First-principles data

At the DFT-r2SCAN level, SrCaZn₂Si₂ in P3̄m1 shows a wavelength (dip in reflectance) of 390 nm and a reflectance (dip in reflectance) of 35 %. At the r²SCAN shifted to the HSE06 gap level, ZnMnSe₂ in P3m1 shows a calculated onset above band gap of 0.12 eV, an onset of direct absorption at 10 per μm of 3.43 eV, a direct absorption at 589 nm of 0.00 per μm and an efficiency of an ideal solar cell 0.5 μm thick by direct absorption of 8.7 %.